Crystal, Space group, Case, Functional, Remark, Result
cubic BAs, F-43m, "P on B's site, charge +2, no free-carrier scattering", HSE06 (partly with r2SCAN force constants) + T-matrix and Boltzmann transport, "the same calculation in r2SCAN missed its lab check on dopants that give free carriers; from a small supercell, whose images affect the defect strongly", lattice thermal conductivity at 300 K for a defect concentration of 1 × 10¹⁷ cm⁻³ 1610 W m-1 K-1; phonon heat conductivity for 1 × 10¹⁸ defects per cubic centimetre at 300 K 1470 W m-1 K-1; lattice thermal conductivity at 300 K for a defect concentration of 1 × 10¹⁹ cm⁻³ 892 W m-1 K-1; lattice contribution to the thermal conductivity at 300 K with 1 × 10²⁰ defects per cm³ 310 W m-1 K-1; phonon heat conductivity for 1 × 10²¹ defects per cubic centimeter at 300 K 110 W m-1 K-1
substitutional Al on the Ni site in amorphous Ni50Zr50, -, averaged over sites, PBEsol on r2SCAN geometries, not checked against measurements; a learned potential made the glass; some hops differ from the host atom's; only 2 sites gave a value; sites were chosen for an easy hop of the host's atom, energy gained on bringing a Ni vacancy from far away to a neighbouring site 0.22 eV
gaseous TiI3, -, name: titanium triiodide, CCSD(T)//ωB97X-D3(BJ), a large triples correction, first vertical ionization energy 7.99 eV
the first intermediate in the aqueous cleavage of the Si-C bond of Si(OH)3-C(SiH3)3 (a cluster model of SiC or SiCO) by HF, -, "3 further explicit waters, etchant at 1 mol/L, associative path; at this point: adduct", B3LYP-D4/C-PCM, -, Si–C(leaving group) distance 1.904 angstrom; internuclear separation R(Si–F) of the new bond 1.763 angstrom; ∠(new ligand–central atom–leaving group) 92 °
CsHg, P-1, "r²SCAN geometry, a < b < c setting", r2SCAN + SOC + Boltzmann transport with a constant mean free path, not checked against measurements, "orbital MR (B ⊥ I, Bλ = 100 T nm, three-axis average) 1.9 %; orbital MR (B ⊥ I, Bλ = 1000 T nm, three-axis average) 58 %; longitudinal Lorentz-force magnetoresistance Δρ/ρ0 (three-axis mean, B × mean free path = 100 T nm) 0.95 %; longitudinal Lorentz-force magnetoresistance Δρ/ρ0 (three-axis mean, B × mean free path = 1000 T nm) 23 %"
Ga2O3 in the amorphous state, -, "Ga atom (neighbours O at 1.85, 1.87 and 1.87 Å; nearest metal Ga at 2.66 Å; 1.19 Å from the defect) with the most spin in its sphere at an O vacancy holding one H (charge 0; as H on metal; the missing O was bonded to 3 Ga; nearest metals Ga at 1.2 Å, Ga at 1.8 Å, Ga at 2.5 Å, Ga at 3.1 Å and Ga at 3.2 Å)", HSE06 on r2SCAN geometries, a learned potential made the glass; this form is never the stable one in HSE06, s contribution to the local spin moment in the PAW sphere 0.121 electrons; p-projected spin density integrated over the atomic PAW sphere 0.129 electrons; on-site d spin population (PAW sphere) 0.011 electrons
dissociation step *Al(CH3)I → *AlI + *CH3 on the (111) facet of Al3Sc terminated by both Al and Sc, -, -, harmonic transition-state theory on r2SCAN+rVV10//rev-vdW-DF2, the same calculation in rev-vdW-DF2 missed its lab check on barriers, "log10(k1/s⁻¹), forward step, T = 200 °C -0.4; log10(k1/s⁻¹), forward step, T = 300 °C 1.8; log10(k1/s⁻¹), forward step, T = 400 °C 3.3; base-10 logarithm of the per-site reverse rate constant in s⁻¹ at 300 °C and unit coverages 4.9"
the gas-phase reaction CH2CHOH → C2H2 + H2O, -, -, PBE0-D3(BJ), -, "imaginary frequency of the transition state (magnitude) 1124 cm⁻¹; C–H distance in the transition state, breaking bond 1.627 angstrom; C–O distance in the transition state, breaking bond 1.624 angstrom; d(O–H) at the transition state for the incipient bond 1.101 angstrom"
gaseous ZrOI2, -, name: diiodooxozirconium, B2GP-PLYP-D3(BJ)//ωB97X-D3(BJ), "not checked against measurements; probably a little low, as the bonds to iodine come out too short", electron affinity (vertical) 2.00 eV; VDE of the anion 2.22 eV
"antipolar orthorhombic (Pbca) ZrO2 with Gd on 6.25% of the cation sites, Sc on 6.25% of the cation sites and compensating vacancies on 3.12% of the O sites", -, "stress-free, one quasi-random Zr28Gd2Sc2O62 cell", r2SCAN+rVV10, not checked against measurements; a more distorted form of the stress-free polar phase is lower, ΔE relative to the polar Pca2_1 phase -6.7 meV per formula unit
Si-I, -, "Hf interstitial defect, charge +2, spin 1, about C3v symmetry, nucleus: Si with 4 Si at 2.33 to 2.36 Å, 4.85 Å from the atom with the most spin, mean of 3 alike", r2SCAN on HSE06 geometries, the ground state is unsure; the isotropic part lacks core polarization, ²⁹Si isotropic hyperfine coupling constant -10.4 MHz; axial spin-dipolar term b of the ²⁹Si A-tensor (A∥ = a_iso + 2b) -0.58 MHz
dissociative electron capture by gaseous IrH(PF3)2 to form the IrH(PF3)⁻ anion and neutral PF3, -, -, B2GP-PLYP-D3(BJ)//ωB97X-D3(BJ), "not checked against measurements; includes a large, rough spin-orbit shift", thermodynamic threshold (T = 0 K) -0.16 eV
electron attachment to an isolated Sn(SH)2 molecule with dissociation into neutral Sn(SH) and the SH⁻ anion, -, -, B2GP-PLYP-D3(BJ)//ωB97X-D3(BJ), not checked against measurements, thermodynamic threshold (T = 0 K) 0.93 eV
third transition state in the aqueous cleavage of the B-N bond of B(NH2)(OH)-NHB(NH2)2 (a cluster model of boron nitride) by HF2⁻, -, "3 further explicit waters, etchant at 1 mol/L, associative path; at this point: H transfer", ωB97M-V/SMD//B3LYP-D4, -, B-N Wiberg bond order (bond to the leaving group) 0.60; IAO charge on the central B atom 0.91 e; IAO charge q(N) of the leaving atom -0.73 e
interstitial O near the interface of amorphous Al2O3 on bixbyite In2O3(001), -, "1.9 Å into the amorphous Al2O3 from interface 2, bonded to 2 Al + 1 In at charge +2, bonded to 4 Al at charge -2", HSE06, one site in one model; the defect moves or rebonds away from this site; its depth differs with its charge, "total spin magnetic moment (q = +2) 0.00 Bohr magnetons; nearest-neighbour distance of the O atom (O–Al), q = +2 1.77 angstrom; IAO charge of the O atom, charge state +2 -0.85 e"
addition reaction MoOF4 + SiH2Cl2 → Mo(SiH2ClO)ClF4 in the gas phase, -, -, PBE0-D3(BJ)//ωB97X-D3(BJ), not checked against measurements, H(products) − H(reactants) at 298 K 27.9 kJ mol⁻¹
pristine RuAl (110) facet, -, "C atom (bonded to 2 H, N and C; C-N 1.43 Å, C-C 1.51 Å) of intact adsorbed SiH3(NEt2), adsorbate coverage of 1.00 per nm²", PBEsol ΔSCF on r2SCAN+rVV10 geometries, "not checked against measurements; at best metastable, as a reacted form is lower", "core-level C 1s binding-energy shift (relative to C bonded to 2 H, N and C in gaseous SiH3(NEt2), after adding the adsorbate-free surface's work function) -1.27 eV"
gas-phase reaction [Mg(NCO)2]2 → 2 Mg(NCO)2, -, -, ωB97M(2)//PBE0-D3(BJ), not checked against measurements, enthalpy change of dissociation at 298 K 207.3 kJ mol⁻¹
gas-phase dissociative electron attachment e⁻ + InMe2(acac) → InMe2 + acac⁻, -, acac: acetylacetonato, ωB97M-V//ωB97X-D3(BJ), not checked against measurements, thermodynamic threshold (T = 0 K) 1.40 eV
the aqueous oxidation of the Si-Ge bond of SiH(GeH3)2-GeH3 (a cluster model of SiGe) by H2O2, -, "3 further explicit waters, etchant at 1 mol/L, one-step oxidation", ωB97M-V/SMD//B3LYP-D4, this method missed its lab check; the change with temperature is unreliable; ωB97M-V's barriers for Ge and SiGe are far above those from measured etch rates, Δ‡G at 80 °C (greatest increase from the reactants or any preceding local minimum) 156.3 kJ mol⁻¹; log10 of the reaction rate per bond in 1/s from the Eyring equation at 80 °C with 1 M etchant -10.2
"slab model of the monoclinic ZrO2 (001) surface (P21/c, free-standing, 6 cation layers)", -, "O → NH substitution, 2 per 27 Å² on each side", one-shot HSE06 on r2SCAN+rVV10 orbitals and geometries, not checked against measurements; sensitive to the arrangement of H; the k-mesh can miss a band edge, average bulk-based EA of the two surfaces 1.32 eV
cubic Laves phase LaRh2, -, DFT-r2SCAN optimised crystal structure, r2SCAN, -, ⟨vF⟩ 4.87 ×10⁵ m/s
rutile GeO2, P42/mnm, at 300 K within the relaxation time approximation, r2SCAN + Boltzmann transport (3- and 4-phonon and isotope scattering), -, phonon frequency f_10 at 10% of the accumulated κph 1.1 THz; phonon frequency f_50 at 50% of the accumulated κph 4.1 THz; phonon frequency f_90 at 90% of the accumulated κph 9.7 THz
H at an interstitial site in amorphous Ga-Zn oxide (Ga:Zn = 5:1 at. ratio), -, "sample size 32 (sites that can act as electron traps), Fermi level at EC", HISS, a learned potential made the glass, site fraction with stable q = -1 78 %; site fraction with stable q = +1 22 %